DFT results

When zincblende GaAs (F-43m, #216) (+2% biaxial strain in the (001) plane, other dimensions held) is calculated with PBE, the energy relative to the unstrained cell is 7.789 meV/atom and the mean in-plane stress, positive in tension is 2.537 GPa. When LaYAl2O6 (R32, #155) is calculated with revPBE, the volume is 11.0 Å³/atom.